{"formula": "Sr3CaMn2FeO10", "sg": "I4mm", "xc": "r2SCAN+U", "remark": "metallic, and in good metals electrons carry most of the heat", "bulk over shear modulus": 1.62, "longitudinal sound speed [km/s]": 7.34, "transverse sound speed [km/s]": 4.27, "mean sound speed [km/s]": 4.74, "Debye temperature [K]": 622, "minimum lattice thermal conductivity [W/(m K)]": 1.7}
{"formula": "Sr2MnAsO6", "sg": "I4/m, tetragonal", "xc": "r2SCAN+U", "bulk over shear modulus": 1.75, "longitudinal sound speed [km/s]": 6.88, "transverse sound speed [km/s]": 3.92, "mean sound speed [km/s]": 4.36, "Debye temperature [K]": 575, "minimum lattice thermal conductivity [W/(m K)]": 1.6}
{"formula": "Ba3ScIr2O9", "sg": "P-3m1, trigonal", "xc": "r2SCAN meta-GGA", "bulk over shear modulus": 1.96, "longitudinal sound speed [km/s]": 5.95, "transverse sound speed [km/s]": 3.28, "mean sound speed [km/s]": 3.66, "Debye temperature [K]": 459, "minimum lattice thermal conductivity [W/(m K)]": 1.2}
{"formula": "LaPdZn3", "sg": "Cmcm", "xc": "r2SCAN meta-GGA", "remark": "metallic, and in good metals electrons carry most of the heat", "bulk over shear modulus": 3.76, "longitudinal sound speed [km/s]": 3.86, "transverse sound speed [km/s]": 1.71, "mean sound speed [km/s]": 1.93, "Debye temperature [K]": 214, "minimum lattice thermal conductivity [W/(m K)]": 0.56}